Calculated properties

PBEsol+DMFT run on tetragonal Nb5Ir4Zn (P4/mmm), neutral Ir vacancy (V_Ir) (site 2 of 2), 40-atom cell finished: maximum PM-phase persistent d-shell moment = 0.151 Bohr magnetons, largest instantaneous d-electron local moment = 1.760 Bohr magnetons